Simulation summary

formula  method  remark  result
film of cubic TmAu(110) on tetragonal SnO(001)  r2SCAN+rVV10  this method failed a lab check: work of separation  interface separation energy 0.96 J/m^2
C2/c Y2MoO6(010) on Pbca HfO2(010)  r2SCAN+rVV10  -  interface separation energy 3.18 J/m^2; shortest interfacial contact distance 1.98 Å; dipole potential step across the interface -0.37 eV
film of orthorhombic ScAlN2(100) [wurtzite (11-20)] on orthorhombic GeF2(101)  r2SCAN+rVV10  -  interface separation energy 1.44 J/m^2; shortest interfacial contact distance 1.83 Å; dipole potential step across the interface -1.29 eV
TaN-terminated ε-Fe2N-structured Ta2N(−12−11)/Al(111) interface  r2SCAN+rVV10  this method failed its lab check  work of interfacial separation per unit area 3.06 J/m^2; min(W_sep, 2γ_metal) 2.06 J/m^2; equilibrium contact angle 0 deg
PtI4 bilayer  r2SCAN+rVV10  -  separation work 0.268 J/m^2; shear stiffness 15.0 GPa/nm; vertical distance between the layers' facing surface atoms 1.235 Å
film of tetragonal Ni3P(110) on cubic BaNbO3(100)  r2SCAN+rVV10  -  interface separation energy 1.85 J/m^2; shortest interfacial contact distance 1.98 Å; ΔΦ (film relative to the substrate) 2.50 eV
film of orthorhombic YF3(010) on SiC(110) (F-43m)  r2SCAN+rVV10  -  interface separation energy 1.54 J/m^2; shortest interfacial contact distance 1.76 Å; dipole potential step across the interface -1.44 eV
Fm-3m Ir2P(100) on P21/m HfS3(001)  r2SCAN+rVV10  this method failed a lab check: work of separation  interface separation energy 1.86 J/m^2
film of cation-ordered rock-salt Li3NbO4(110) on orthorhombic BaSiO3(001)  r2SCAN+rVV10  -  interface separation energy 0.88 J/m^2; shortest interfacial contact distance 1.81 Å; dipole potential step across the interface 0.85 eV
TiSi2(111) (C54 type)/Au(111) interface  r2SCAN+rVV10  -  work of interfacial separation per unit area 2.03 J/m^2; min(W_sep, 2γ_metal) 2.03 J/m^2; equilibrium contact angle 49 deg; interfacial spacing d 1.56 Å
anti-anatase-structured Mo2N(100)/CuZn(110) interface  r2SCAN+rVV10  -  work of interfacial separation per unit area 2.78 J/m^2; min(W_sep, 2γ_metal) 2.78 J/m^2; equilibrium contact angle 44 deg; interfacial spacing d 2.28 Å
film of cubic BAs(110) on rhombohedral CuAlO2(01-12)  r2SCAN+rVV10  -  interface separation energy 0.49 J/m^2; shortest interfacial contact distance 1.47 Å; dipole potential step across the interface 0.73 eV
film of tetragonal NbAs(101) on tetragonal La2O2Te(103)  r2SCAN+rVV10  this method failed a lab check: work of separation  interface separation energy 1.07 J/m^2
P6/mmm TiB2(10-12) on Fm-3m CrN(100)  r2SCAN+rVV10  this method failed a lab check: work of separation  interface separation energy 3.64 J/m^2
film of tetragonal Si3Ge(112) [diamond structure (110)] on tetragonal InGaP2(100) [zincblende (110)], coincidence cell 2  r2SCAN+rVV10  -  interface separation work (W_sep) 2.45 J/m^2; shortest interfacial contact distance 2.28 Å; potential energy step across the interfacial dipole layer 0.04 eV
film of X1-La2SiO5(010) on rhombohedral YOF(0001)  r2SCAN+rVV10  -  interface separation energy 0.72 J/m^2; shortest interfacial contact distance 2.22 Å; dipole potential step across the interface -0.19 eV
R-3m Sr3V2O8(0001) on C2/c Nb2O5(100)  r2SCAN+rVV10  -  interface separation energy 1.02 J/m^2; shortest interfacial contact distance 1.96 Å; dipole potential step across the interface -2.95 eV
film of α-Pa(110) on cubic CdSe(111)A  r2SCAN+rVV10  this method failed a lab check: work of separation  interface separation energy 1.58 J/m^2
K2NiF4-structured Sr2TiO4(001)/Au(111) interface  r2SCAN+rVV10  this method failed a lab check: a work of adhesion's change between two substrates  work of interfacial separation per unit area 0.83 J/m^2; min(W_sep, 2γ_metal) 0.83 J/m^2; equilibrium contact angle 109 deg
film of rhombohedral Sb2TeSe2(0001) on trigonal PtS2(0001)  r2SCAN+rVV10  -  interface separation energy 0.29 J/m^2; shortest interfacial contact distance 3.48 Å
Fddd Ag2SO4(001) on P4/nmm PbClF(001)  r2SCAN+rVV10  -  interface separation energy 0.50 J/m^2; shortest interfacial contact distance 2.69 Å; dipole potential step across the interface 0.31 eV
film of rutile IrO2(100) on rhombohedral RbLaSe2(10-14)  r2SCAN+rVV10  this method failed a lab check: work of separation  interface separation energy 1.49 J/m^2
Fm-3m Ir(110) on Pnma La2TiO5(001)  r2SCAN+rVV10  this method failed a lab check: work of separation  interface separation energy 2.25 J/m^2
P213 CoSi(100) on Fm-3m NbN(100)  r2SCAN+rVV10  -  interface separation energy 2.73 J/m^2; shortest interfacial contact distance 2.10 Å; ΔΦ (film relative to the substrate) 1.50 eV
film of β-W(100) on rhombohedral Fe2O3(10-11)  r2SCAN+rVV10  this method failed a lab check: work of separation  interface separation energy 3.38 J/m^2
film of hexagonal LaZn5(0001) on bcc Ta(110)  r2SCAN+rVV10  -  interface separation energy 3.80 J/m^2; shortest interfacial contact distance 2.60 Å; ΔΦ (film relative to the substrate) -0.30 eV
film of hexagonal Ta4AlC3(0001) on orthorhombic LaOS(110)  r2SCAN+rVV10  this method failed a lab check: work of separation  interface separation energy 1.73 J/m^2
film of orthorhombic Mo2C(010) on cubic GaN(110)  r2SCAN+rVV10  this method failed a lab check: work of separation  interface separation energy 2.94 J/m^2
film of loellingite FeAs2(101) on orthorhombic PbZrO3(001)  r2SCAN+rVV10  -  interface separation energy 1.17 J/m^2; shortest interfacial contact distance 1.93 Å; dipole potential step across the interface 1.39 eV
film of trigonal AgScSe2(0001) on Ruddlesden-Popper Ba2ZrS4(110)  r2SCAN+rVV10  -  interface separation energy 0.70 J/m^2; shortest interfacial contact distance 2.48 Å; dipole potential step across the interface -0.14 eV
film of orthorhombic AlGaN2(010) [wurtzite (10-10)] on hexagonal BN(0001)  r2SCAN+rVV10  -  interface separation energy 0.33 J/m^2; shortest interfacial contact distance 1.78 Å; dipole potential step across the interface 0.22 eV
film of rhombohedral YOF(0001) on hexagonal TlInS2(0001)  r2SCAN+rVV10  -  interface separation energy 0.21 J/m^2; shortest interfacial contact distance 3.20 Å; dipole potential step across the interface -0.15 eV